First-principles data

PET-OMat-S (machine-learned potential) run on hexagonal Zr₆CuTe₂ in P6̄2m, No. 189 (remark: without LO-TO splitting) finished: highest optical phonon frequency at Γ = 222 1/cm
DFT (PBEsol) run on hexagonal Fe₃Al₂Si in P6₃/mmc, No. 194 (remark: without LO-TO splitting) finished: highest optical phonon frequency at Γ = 502 1/cm
DFT (PBEsol) run on orthorhombic VPd₁₁ in Cmmm, No. 65 (remark: without LO-TO splitting) finished: highest optical phonon frequency at Γ = 235 1/cm
DFT (PBEsol) run on orthorhombic InAlBP₃ in Pmn2₁, No. 31 (remark: without LO-TO splitting) finished: highest optical phonon frequency at Γ = 673 1/cm
SevenNet-l3i5 (machine-learned potential) run on trigonal BaScIrO₆ in P312, No. 149 (remark: without LO-TO splitting) finished: highest optical phonon frequency at Γ = 667 1/cm
PET-OMat-S (machine-learned potential) run on tetragonal LaZrPd₂ in P4/mmm, No. 123 (remark: without LO-TO splitting) finished: highest optical phonon frequency at Γ = 157 1/cm
SevenNet-l3i5 (machine-learned potential) run on rhombohedral NbCo₂Ni in R3̄m, No. 166 (remark: without LO-TO splitting) finished: highest optical phonon frequency at Γ = 258 1/cm
PET-OMAD-S (machine-learned potential) run on Pb2SnSSe2 in Imm2 (remark: without LO-TO splitting) finished: highest optical phonon frequency at Γ = 168 1/cm